the study of a defect (r²SCAN, against HSE06's band edges) run on ScNdCaO4 in Pnma, O vacancy finished: O vacancy formation energy under O-poor conditions with the Fermi level at mid-gap = -1.99 eV
the study of a defect (r²SCAN, against HSE06's band edges) run on perovskite YGaO3 in Pnma, O vacancy finished: O vacancy formation energy under O-poor conditions with the Fermi level at mid-gap = 0.97 eV
the study of a defect (r²SCAN, against HSE06's band edges) run on TiAc2O5 in Pna2_1, O vacancy finished: O vacancy formation energy under O-poor conditions with the Fermi level at mid-gap = -2.90 eV